Simulation summary

According to r2SCAN+rVV10, a film of TiN (001) on SrO (110) (remark: this method failed a lab check: a work of adhesion's change between two substrates) has a work of separation of 1.30 J/m², a work of adhesion (at most twice the metal's surface energy) of 1.30 J/m² and a contact angle of 106 degrees.
At the r2SCAN+rVV10 level, a film of RbTmS2 (0001) on CuGaSe2 (101) shows a work of separation of 0.251 J/m², a shortest distance across of 3.33 Å and an interface dipole of -2.84 eV.